CaIrIn4 (space group Cmcm, orthorhombic)
functional: r2SCAN
electronic density of states at the Fermi level N(EF): 0.42 per eV per atom

La8IrSe4S3 (space group R-3m, rhombohedral)
functional: r²SCAN+rVV10
electronic density of states at the Fermi level N(EF): 0.51 per eV per atom

Rh4SnAs3 (space group Pm, monoclinic)
functional: r2SCAN
electronic density of states at the Fermi level N(EF): 0.42 per eV per atom

Ca3SnBi4 (space group Pmn2_1, orthorhombic)
functional: r²SCAN+rVV10
electronic density of states at the Fermi level N(EF): 0.35 per eV per atom

PtCu5Zn4 (space group C2/m, monoclinic)
functional: r2SCAN
electronic density of states at the Fermi level N(EF): 0.30 per eV per atom

Y5AuZn2 (space group I4/mcm)
functional: r2SCAN
electronic density of states at the Fermi level N(EF): 0.97 per eV per atom

HfZrNiIr (space group F-43m, cubic)
functional: r2SCAN
electronic density of states at the Fermi level N(EF): 0.79 per eV per atom

Ca12Pd6Sn (space group Im-3, cubic)
functional: r2SCAN
electronic density of states at the Fermi level N(EF): 0.37 per eV per atom

Mn3Ni (space group P63/mmc)
functional: r2SCAN
electronic density of states at the Fermi level N(EF): 0.43 per eV per atom

Au3Ga2Bi (space group Pmmn, orthorhombic)
functional: r2SCAN
electronic density of states at the Fermi level N(EF): 0.30 per eV per atom

SrNiP (space group P213)
functional: r2SCAN
electronic density of states at the Fermi level N(EF): 0.31 per eV per atom

Mg5Al7O16 (space group P2/m)
functional: r2SCAN
electronic density of states at the Fermi level N(EF): 0.22 per eV per atom